compound, symmetry, system, method, result
scandium niobium telluride ScNbTe₃, R-3, -, PBE, density of states within about 0.2 eV of the Fermi energy 0.644 states/eV per atom
zirconium tantalum niobium nitride ZrTaNbN₃, Imm2, "+2.4% biaxial strain in the (001) plane, other dimensions held", r2SCAN, average nearest-neighbor distance 2.230 Å; shortest center-to-vertex distance in the N coordination polyhedron 2.179 Å; maximum first-shell bond length around nitrogen 2.411 Å